LDA run on InPdRhY [F-43m, cubic], (110) face, d_slab = 9.4 Å (remark: doubtful: it includes the strain energy of another functional's geometry) finished: surface energy γ = 1.39 J/m²
r²SCAN+D3(BJ) run on In5Ga3Te4Se4 [Cm] finished: directional harmonic mean hole mass ⟨1/mh*⟩⁻¹ = 0.361 m_0
BEEF-vdW run on Ti10Mn8FeRu [I4/mmm] finished: net spin moment = 0.10 μB/atom
B3LYP run on ordered Sn0.5Ge0.5Se [P21/c, monoclinic] finished: calculated largest energy gap near the Fermi level = 1.842 eV, calculated HOMO-LUMO gap = 1.842 eV
LDA run on Fe3Ir, (100)-cut slab, thickness ≈ 8 Å, indexed as {0001} in the underlying hexagonal cell (remark: doubtful) finished: vacuum work function = 5.20 eV
optPBE-vdW run on Ca4GeSi3Sr4 [I4mm, tetragonal] finished: polycrystalline longitudinal elastic wave velocity vl = 4.503 km s⁻¹, aggregate shear-wave velocity VS = 2.595 km s⁻¹, Debye temperature from elastic constants = 272.0 K
r²SCAN+rVV10 run on NiTiO3 [R3c] (remark: not the ground state) finished: largest atomic spin magnetic moment = 1.649 Bohr magnetons [experiment: NiTiO3 (trigonal, R-3): ordered moment 2.2 μB (for Ni, 4.2 K)]
r²SCAN+SOC run on HfRhAs [Pnma], Si substituting for As, 1 in 8 finished: DOS near EF (about ±0.4 eV) = 0.325 states/eV per atom